Simulation summary

[r2SCAN+rVV10] ZrO2(-111) (monoclinic, clean surface), surface Zr atom (bonded to 6 O and H; 0.9 Å below the adsorbate-free surface's top heavy atom) beside intact adsorbed SiHCl3, coverage 0.75 per nm² (remark: at best metastable, as a reacted form is lower): min. Zr-O bond distance = 2.01 angstrom, longest Zr–O bond = 2.44 angstrom, d(Zr–H) = 2.10 angstrom